Computed values

| Formula | Symmetry | Method | Result | lab value |
|---|---|---|---|---|
| BaHgGa2Br8 | R-3 | r2SCAN+rVV10 | volume 34 Å³ per atom | - |
| Ag<sub>3</sub>InGa<sub>2</sub>Se<sub>6</sub> | I-4, tetragonal | r2SCAN+rVV10 shifted to the HSE06 gap | refractive index at 589 nm (across c) 3.00; refractive index at 589 nm (along c) 2.87 | - |
| Cu<sub>2</sub>GaAlSe<sub>4</sub> | I-42m, tetragonal | r2SCAN shifted to the HSE06 gap | refractive index at long wavelengths 2.70; electronic permittivity 7.27; refractive index at 589 nm 2.94; birefringence at long wavelengths 0.089; birefringence at 589 nm 0.232; onset of direct absorption at 1 per μm 1.41 eV | CuAl0.5Ga0.5Se2 (alloy, I-42d): electronic permittivity = 5.44 (single crystal, along c, from reflectivity at 3000-4000 cm-1, infrared reflectivity) |
| YScS<sub>2</sub> | R3m, rhombohedral | DFT-r2SCAN | calculated band gap 0.0 eV | - |
| KC<sub>4</sub>O<sub>3</sub>SF<sub>9</sub> | P-1, triclinic | r2SCAN+rVV10 | electrons per atom (filled shells, K 3p) 6.0; band centre from the valence band top (filled shells, K 3p) -10.62 eV; electrons per atom (filled shells, C 2p) 1.7; band centre from the valence band top (filled shells, C 2p) -7.60 eV; electrons per atom (filled shells, O 2p) 4.9; band centre from the valence band top (filled shells, O 2p) -2.43 eV | - |
| Sr2PtZn4Ga3 | P-4m2 | DFT-r2SCAN | mean Bader charge (Sr) 1.39 e; mean Bader charge (Pt) -1.12 e; mean Bader charge (Zn) -0.12 e; mean Bader charge (Ga) -0.39 e | - |
| BaBe<sub>2</sub>(PO<sub>4</sub>)<sub>2</sub> | P-3m1, trigonal | DFT-r2SCAN | distance to the next valence band 0.06 eV | - |
| YMn2Ga2C | P4/mmm | DFT-r2SCAN | interband ε2 (3 eV) 13; interband ε2 (5 eV) 8.0 | - |